Calculated properties

Compound, Symmetry, Functional, Magnetic moment per atom [μB/atom]
FeNbF6, "P-1, triclinic", r2SCAN+U, 0.38